Computed values

PET-OMAD-S (machine-learned potential) run on monoclinic ordered SnS1.25Se0.25Te0.5 [#8], +1.5% (010) biaxial strain finished: mean atomic volume = 26 Å3/atom
MACE-MPA-0 (machine-learned potential) run on rhombohedral ordered Cd0.5Zn0.5SiO3 [#146] finished: K_0 = 105 GPa
MACE-MPA-0 (machine-learned potential) run on NaLaHf2Te6 [Amm2] finished: formation energy = -0.8 eV/atom
SevenNet-l3i5 (machine-learned potential) run on cubic Cu3Co [#225] (remark: not the ground state; without LO-TO splitting) finished: top zone-centre optical mode = 247 cm-1
DFT (PBE) run on B2 AlIr [#221], at the lattice parameters of AlCu (remark: doubtful) finished: N(E) within ~0.2 eV of E_F = 0.268 states/eV per atom
PBE+D3(BJ) run on hexagonal zinc silicon nitride [#187] finished: a-axis length = 3.136 angstrom, unit-cell parameter c = 5.404 angstrom, theoretical density = 4.383 g/cm³, mean nearest-neighbour (NN) spacing = 1.810 angstrom
PBE+D3(BJ) run on rhombohedral Al2Se2Te [#160] finished: theoretical density = 4.962 g/cm³, mean nearest-neighbour (NN) spacing = 2.596 angstrom, a-axis length = 3.732 angstrom, unit-cell parameter c = 28.26 angstrom, average nearest-neighbor distance at the 6-coordinate Al site = 2.659 angstrom
DFT-LDA run on rhombohedral ordered ZnS0.6Se0.4 [#160] finished: hole effective mass m_h* harmonically averaged over directions = 0.343 mₑ